rev-vdW-DF2 predicts that 4H-SnS2 has a volume of 23.1 Å3/atom. GGA-PBEsol gives ordered Sn0.75Ge0.25 (space group Fm-3m) a volume of 24.1 Å3/atom.